First-principles data

* decomposition of surface-bound SiI2OH to SiIOH* and I* on Ru/Si-terminated CsCl-type RuSi (110): r2SCAN+rVV10//rev-vdW-DF2 (remark: the same calculation in rev-vdW-DF2 missed its lab check) activation energy from the adsorbed reactant 0.18 eV
* reaction cyclo[CCCHCHCHCH]* → CCHCHCHCHC* on Si-terminated TiSi(210) (axes b < c < a): optB88-vdW//rev-vdW-DF2 (remark: the same calculation in rev-vdW-DF2 missed its lab check) activation energy from the adsorbed reactant 1.09 eV
* conversion of adsorbed Ti(NH2)F3 to adsorbed Ti(HF)(NH)F2 on the N/Ti-terminated TiN(100) surface: rev-vdW-DF2 (remark: this method missed its lab check) activation energy from the adsorbed reactant 2.78 eV
* reaction Ru(Me-amd)2(CO)2* → Ru(Me-amd)2(CO)* + CO* on Al-terminated RuAl(100), Me-amd: N,N'-dimethylacetamidinate: r2SCAN+rVV10//rev-vdW-DF2 (remark: the same calculation in rev-vdW-DF2 missed its lab check; DFT didn't follow the whole path) activation energy from the adsorbed reactant 0.84 eV, TS energy vs. gas-phase reactant -1.40 eV